We ran DFT (LDA) on Al<sub>2</sub>Ge<sub>4</sub>LaSr<sub>2</sub> [C2/m] and found that its DOS near E<sub>F</sub> (about ±0.4 eV) is 0.406 states/eV per atom.
We ran vdW-DF-C09 on a neutral potassium monovacancy (V<sub>K</sub>) (site 2 of 3) in F<sub>3</sub>K<sub>3</sub>O<sub>3</sub>W [R3] (30-atom cell) (remark: doubtful: the moment doesn't fit the electron count, so bands are partly filled on this k-mesh) and found that its M<sub>tot</sub> per cell is 0.877 μB and its largest on-site spin moment is 0.151 μB.